Computed values

Formula	Case	Theory	Remark	Result
fluorinated anatase TiO2(101) surface holding 5.2 bridging and 5.2 terminal F per nm²	surface Ti atom (bonded to 2 F and 3 O, and to 2 O of the adsorbate; 1.0 Å below the adsorbate-free surface's top heavy atom) beside intact adsorbed acetylacetone (enol), surface coverage 0.86 nm⁻²	r2SCAN ΔSCF on r2SCAN+rVV10 geometries	its lab check passed, but had no case like this; a bond of the surface opens; less sure for a transition metal in a compound	Ti 2p3/2 CLS in the initial-state approximation, relative to the substrate peak 0.60 eV
hydroxylated hexagonal La2O3(0001), with 10.0 OH per nm²	Ti atom (in C4H12N2Ti; bonded to 2 N, and to 2 O of the surface) of the adsorbed product of the step O-H* + O-Ti(NMe2)3* → (O)2Ti(NMe2)2* + HNMe2 (earlier: Ti(NMe2)4 binds at O-H and loses NMe2 as HNMe2), coverage 0.83 per nm²	r2SCAN ΔSCF on r2SCAN+rVV10 geometries	not checked against measurements; one of several forms of this termination; the surface is metastable, as it has a lower form; the product may have lower forms; less sure for a transition metal in a compound	initial-state part of the Ti 2p3/2 shift (relative to Ti bonded to 4 N in gaseous Ti(NMe2)4) -0.51 eV